DFT results

[DFT (PBEsol)] Co5Cu (space group P2/m, No. 10), under biaxial strain of +3% in the (010) plane: longest distance from Co to its first shell of neighbours = 2.560 Å, strain normal to the (010) plane = -1.858 %
[r2SCAN meta-GGA] CaCoF5 (space group C2/m, No. 12), (001) biaxial strain, ε∥ = -3%, ε⊥ = 0: longest distance from Co to its first shell of neighbours = 1.908 Å
[r2SCAN meta-GGA] CoIn2 (space group Fddd), -0.75% uniaxial strain along [001]: longest distance from Co to its first shell of neighbours = 2.754 Å, mean transverse strain = 0.168 %
[DFT (PBEsol)] FeCo3 (space group Pmmn, No. 59), at p = 2.5 GPa: longest distance from Co to its first shell of neighbours = 2.474 Å, change in volume = -1.134 %
[r2SCAN meta-GGA] Sc3Zr2Co2 (space group C2/m, No. 12), at p = 12 GPa: longest distance from Co to its first shell of neighbours = 2.639 Å, change in volume = -10.96 %
[DFT (PBEsol)] Fe8Co3Pt2Ni3 (space group Amm2, No. 38), under biaxial strain of +1.6% in the (100) plane: longest distance from Co to its first shell of neighbours = 2.606 Å, strain normal to the (100) plane = -1.281 %
[r2SCAN meta-GGA] VRhCoIr (space group Pmmm), +0.8% biaxial strain in the (001) plane: longest distance from Co to its first shell of neighbours = 2.656 Å, strain normal to the (001) plane = -0.663 %